First-principles data

| formula | symmetry | system | theory | result |
|---|---|---|---|---|
| B$_{2}$PN | - | free-standing 2D crystal, strained +1.5% along both in-plane axes | PBEsol | mean nearest-neighbour distance 1.579 Å; thickness d from the bottommost to the topmost atom 0.000 Å; minimum first-shell coordination distance d$_{min}$ of B 1.470 Å; longest center-to-vertex distance in the B coordination polyhedron 1.574 Å |
| ZrPtP2Br2 | Pm | on the lattice of ZrPtP2Cl2 | PBE+D3(BJ) | mean nearest-neighbour distance 2.480 Å; average first-shell bond length around the Br site 2.657 Å |
| ZrTi$_{3}$O$_{8}$ | #8 | uniaxial strain ∥ [100]: +3%, transverse dimensions constant | PBEsol | mean nearest-neighbour distance 1.936 Å; minimum first-shell coordination distance d$_{min}$ of O 1.889 Å; longest center-to-vertex distance in the O coordination polyhedron 2.192 Å |
| CdSnP$_{2}$ | #160 | uniaxial strain ∥ [0001]: +1.5%, transverse dimensions constant | PBEsol | mean nearest-neighbour distance 2.511 Å; minimum first-shell coordination distance d$_{min}$ of Cd 2.495 Å; longest center-to-vertex distance in the Cd coordination polyhedron 2.658 Å |